Relaxed structures from a DFT study of atomic H adsorbed on Al/Co-terminated CoAl(110) precovered with 13.2 Al per nm²

They can include metastable forms and reference structures, such as a clean host or a free molecule. Learned potentials proposed many of the starting structures, and made any amorphous part.

A slab (Al44Co32H), relaxed in rev-vdW-DF2 with the first 32 atoms held:
77
Lattice="9.8332 0 0 -3.2777 9.2708 0 0 0 22.5" pbc="T T F"
Al 0 0 6
Co 2.458 0 6
Al 4.917 0 6
Co 7.375 0 6
Co -0.819 2.318 6
Al 1.639 2.318 6
Co 4.097 2.318 6
Al 6.555 2.318 6
Al -1.639 4.635 6
Co 0.819 4.635 6
Al 3.278 4.635 6
Co 5.736 4.635 6
Co -2.458 6.953 6
Al 0 6.953 6
Co 2.458 6.953 6
Al 4.917 6.953 6
Co 0.819 1.159 8.007
Al 3.278 1.159 8.007
Co 5.736 1.159 8.007
Al 8.194 1.159 8.007
Al 0 3.477 8.007
Co 2.458 3.477 8.007
Al 4.917 3.477 8.007
Co 7.375 3.477 8.007
Co -0.819 5.794 8.007
Al 1.639 5.794 8.007
Co 4.097 5.794 8.007
Al 6.555 5.794 8.007
Al -1.639 8.112 8.007
Co 0.819 8.112 8.007
Al 3.278 8.112 8.007
Co 5.736 8.112 8.007
Co 2.459 0.002 10.004
Al 1.635 2.317 10.018
Co 4.09 2.321 10.003
Al 6.544 2.312 10.029
Co 9.012 2.316 9.992
Al -1.638 4.631 10.018
Co 0.818 4.633 9.991
Al 3.288 4.643 10.025
Co 5.737 4.637 10.005
Co -2.453 6.947 10.003
Al 0.004 6.965 10.025
Co 2.465 6.963 9.992
Co 4.093 9.265 9.993
Al 6.554 9.258 10.029
Al 4.909 0.009 10.051
Al 4.928 6.948 10.051
Al 1.65 5.81 11.935
Al 8.185 1.146 11.95
Co 0.814 1.161 12.044
Al 3.272 1.166 12.006
Al -0.005 3.469 12.019
Co 2.443 3.494 12.045
Al 4.917 3.475 11.995
Co 7.379 3.472 12.045
Co -0.798 5.785 12.045
Al 6.565 5.791 12.006
Al -1.64 8.112 11.994
Al 3.279 8.114 11.958
Co 5.716 1.182 12.136
Co 4.111 5.77 12.143
Co 0.792 8.116 12.142
Co 5.765 8.1 12.135
Al 1.595 2.353 14.059
Al -1.591 4.607 14.06
Al 2.916 4.75 14.104
Al 0.228 6.651 14.103
Al 9.466 0.406 14.162
Al 7.059 2.107 14.162
Al 4.426 7.312 14.201
Al 2.139 8.928 14.2
Al 4.33 2.182 14.423
Al 5.574 4.754 14.434
Al 7.17 7.128 14.422
Al -0.654 9.159 14.434
H 1.617 5.764 14.847

A slab (Al44Co32H), relaxed in rev-vdW-DF2 with the first 32 atoms held:
77
Lattice="9.8332 0 0 -3.2777 9.2708 0 0 0 22.5" pbc="T T F"
Al 0 0 6
Co 2.458 0 6
Al 4.917 0 6
Co 7.375 0 6
Co -0.819 2.318 6
Al 1.639 2.318 6
Co 4.097 2.318 6
Al 6.555 2.318 6
Al -1.639 4.635 6
Co 0.819 4.635 6
Al 3.278 4.635 6
Co 5.736 4.635 6
Co -2.458 6.953 6
Al 0 6.953 6
Co 2.458 6.953 6
Al 4.917 6.953 6
Co 0.819 1.159 8.007
Al 3.278 1.159 8.007
Co 5.736 1.159 8.007
Al 8.194 1.159 8.007
Al 0 3.477 8.007
Co 2.458 3.477 8.007
Al 4.917 3.477 8.007
Co 7.375 3.477 8.007
Co -0.819 5.794 8.007
Al 1.639 5.794 8.007
Co 4.097 5.794 8.007
Al 6.555 5.794 8.007
Al -1.639 8.112 8.007
Co 0.819 8.112 8.007
Al 3.278 8.112 8.007
Co 5.736 8.112 8.007
Co 2.453 0.006 10.003
Co -0.818 2.32 9.991
Al 1.638 2.322 10.018
Co 4.096 2.317 10.005
Al 6.545 2.31 10.025
Al -1.635 4.636 10.018
Co 0.821 4.638 9.992
Al 3.289 4.641 10.029
Co 5.743 4.632 10.003
Al 0.001 6.966 10.029
Co 2.462 6.96 9.994
Co 7.374 6.951 10.005
Co 4.09 9.261 9.992
Al 6.552 9.259 10.025
Al 4.906 0.005 10.051
Al 4.924 6.944 10.051
Al 8.184 1.143 11.934
Co 0.799 1.168 12.046
Al 3.269 1.163 12.006
Al 0.005 3.483 12.019
Co 2.455 3.481 12.044
Al 4.916 3.478 11.995
Co 7.39 3.459 12.045
Co -0.815 5.791 12.046
Al 1.647 5.808 11.95
Al 6.561 5.786 12.006
Al -1.637 8.112 11.995
Al 3.277 8.111 11.959
Co 5.723 1.184 12.143
Co 4.116 5.771 12.134
Co 0.79 8.125 12.135
Co 5.764 8.107 12.143
Al 9.604 0.3 14.103
Al 6.92 2.201 14.104
Al 1.59 2.35 14.06
Al -1.593 4.596 14.061
Al 2.775 4.846 14.16
Al 0.364 6.553 14.16
Al 4.415 7.294 14.2
Al 2.129 8.913 14.201
Al 4.26 2.2 14.432
Al 5.504 4.77 14.423
Al 7.209 7.062 14.435
Al -0.616 9.101 14.425
H 8.22 1.189 14.849

A slab (Al44Co32H), relaxed in rev-vdW-DF2 with the first 32 atoms held:
77
Lattice="9.8332 0 0 -3.2777 9.2708 0 0 0 22.5" pbc="T T F"
Al 0 0 6
Co 2.458 0 6
Al 4.917 0 6
Co 7.375 0 6
Co -0.819 2.318 6
Al 1.639 2.318 6
Co 4.097 2.318 6
Al 6.555 2.318 6
Al -1.639 4.635 6
Co 0.819 4.635 6
Al 3.278 4.635 6
Co 5.736 4.635 6
Co -2.458 6.953 6
Al 0 6.953 6
Co 2.458 6.953 6
Al 4.917 6.953 6
Co 0.819 1.159 8.007
Al 3.278 1.159 8.007
Co 5.736 1.159 8.007
Al 8.194 1.159 8.007
Al 0 3.477 8.007
Co 2.458 3.477 8.007
Al 4.917 3.477 8.007
Co 7.375 3.477 8.007
Co -0.819 5.794 8.007
Al 1.639 5.794 8.007
Co 4.097 5.794 8.007
Al 6.555 5.794 8.007
Al -1.639 8.112 8.007
Co 0.819 8.112 8.007
Al 3.278 8.112 8.007
Co 5.736 8.112 8.007
Co 2.455 0.002 10
Co -0.821 2.318 9.993
Al 1.644 2.328 10.018
Co 4.094 2.315 10.003
Al 6.548 2.305 10.005
Al -1.629 4.647 10.005
Co 0.823 4.642 10.006
Al 3.287 4.638 10.045
Co 5.74 4.633 9.991
Al 4.917 6.944 10.045
Co -2.457 6.957 10.003
Al -0.002 6.969 10.041
Co 2.46 6.952 10.006
Al 1.623 9.267 10.042
Co 4.092 9.266 10.005
Al 6.547 9.263 10.018
Co 0.793 1.177 11.999
Al 3.264 1.163 12.01
Al 8.184 1.162 12.006
Al -0.006 3.485 12.007
Al 4.918 3.484 11.978
Co 7.375 3.477 11.974
Al 1.642 5.809 11.963
Al 6.549 5.79 11.978
Al -1.648 8.124 12.01
Al 3.265 8.104 11.963
Co 5.726 1.167 12.078
Co 2.468 3.472 12.102
Co -0.83 5.801 12.078
Co 5.743 8.105 12.102
Co 4.122 5.777 12.176
Co 0.779 8.14 12.163
Al 6.648 2.37 14.004
Al 8.176 4.532 14.003
Al -0.051 0.157 14.069
Al 1.475 2.314 14.069
Al 2.62 4.895 14.241
Al 0.404 6.535 14.194
Al 4.453 7.487 14.241
Al 2.167 9.028 14.194
Al 5.316 4.933 14.353
Al -0.536 9.07 14.427
Al 4.064 2.357 14.483
Al 7.326 6.972 14.485
H 7.791 3.184 15.148

A slab (Al44Co32H), relaxed in rev-vdW-DF2 with the first 32 atoms held:
77
Lattice="9.8332 0 0 -3.2777 9.2708 0 0 0 22.5" pbc="T T F"
Al 0 0 6
Co 2.458 0 6
Al 4.917 0 6
Co 7.375 0 6
Co -0.819 2.318 6
Al 1.639 2.318 6
Co 4.097 2.318 6
Al 6.555 2.318 6
Al -1.639 4.635 6
Co 0.819 4.635 6
Al 3.278 4.635 6
Co 5.736 4.635 6
Co -2.458 6.953 6
Al 0 6.953 6
Co 2.458 6.953 6
Al 4.917 6.953 6
Co 0.819 1.159 8.007
Al 3.278 1.159 8.007
Co 5.736 1.159 8.007
Al 8.194 1.159 8.007
Al 0 3.477 8.007
Co 2.458 3.477 8.007
Al 4.917 3.477 8.007
Co 7.375 3.477 8.007
Co -0.819 5.794 8.007
Al 1.639 5.794 8.007
Co 4.097 5.794 8.007
Al 6.555 5.794 8.007
Al -1.639 8.112 8.007
Co 0.819 8.112 8.007
Al 3.278 8.112 8.007
Co 5.736 8.112 8.007
Co 2.454 0.004 10.005
Al 9.829 0.002 10.016
Co -0.818 2.315 9.997
Al 1.65 2.324 10.028
Co 4.101 2.316 9.999
Al 6.561 2.315 10.018
Al -1.634 4.646 10.028
Co 0.824 4.647 9.999
Al 3.288 4.629 10.046
Co 5.741 4.628 9.991
Co 2.452 6.949 9.999
Al 4.911 6.938 10.025
Co 7.371 6.955 9.995
Al 1.627 9.265 10.035
Co 4.097 9.268 9.994
Al -0.007 6.96 10.057
Al 0.02 3.487 11.943
Al 8.197 1.145 12.029
Al 3.28 1.164 12.004
Co 5.747 1.165 12.041
Al 4.927 3.477 11.999
Co 7.391 3.472 12.041
Al 1.643 5.796 11.964
Al 6.556 5.788 11.974
Al -1.643 8.104 11.981
Al 3.271 8.104 11.953
Co 5.737 8.101 12.037
Co 0.807 1.157 12.051
Co 2.49 3.451 12.119
Co 4.126 5.772 12.121
Co -0.85 5.797 12.16
Co 0.788 8.144 12.165
Al 6.559 2.335 14.046
Al -3.22 9.24 14.027
Al 1.209 2.527 14.128
Al -1.226 4.151 14.183
Al 2.797 4.982 14.194
Al 0.579 6.579 14.242
Al 4.56 7.423 14.15
Al 2.172 9.075 14.167
Al -2.138 6.702 14.349
Al 3.897 2.441 14.438
Al 5.539 4.857 14.41
Al -0.542 9.102 14.434
H 5.471 8.783 15.216
